Computed values

crystal & system & method & remark & result \\
\hline
H2O adsorbed on the Ir(211) surface with 1.6 preadsorbed Cp ligands per nm² & 1.82 nm² cell & rev-vdW-DF2 & this method missed its lab check on clean surfaces & adsorption energy (negative if bound) -0.64 eV \\
atomic Cl on mixed-terminated (Al/Ni) NiAl(110) precovered with 12.8 Al/nm² & 0.94 nm² cell & optB88-vdW//rev-vdW-DF2 & the same calculation in rev-vdW-DF2 missed its lab check on clean surfaces; the surface itself rearranges & adsorption energy (negative if bound) -3.88 eV; change in adsorption energy from the clean surface (positive if weaker) -0.60 eV \\
MoI4 adsorbed on Mo(110) with a precoverage of 10.7 NH nm⁻² & 1.12 nm² cell & rev-vdW-DF2 & this method missed its lab check on clean surfaces; the layer rearranges into a higher form than its reference, and a lower one may exist & adsorption energy (negative if bound) -2.91 eV \\
CH3CH(CH3)OH adsorbed on Ru(0001) precovered with 9.8 CO per nm² & 1.02 nm² cell & optB88-vdW//rev-vdW-DF2 & the same calculation in rev-vdW-DF2 missed its lab check on clean surfaces & adsorption energy (negative if bound) -1.17 eV; change in adsorption energy from the clean surface (positive if weaker) -0.21 eV \\
RuCl2(CO)3 on C2H5-covered, Al-terminated RuAl(100) (C2H5 coverage 3.7 nm⁻²) & 1.07 nm² cell & optB88-vdW//rev-vdW-DF2 & the same calculation in rev-vdW-DF2 missed its lab check on clean surfaces; the layer rearranges into a higher form than its reference, and a lower one may exist & adsorption energy (negative if bound) -3.73 eV \\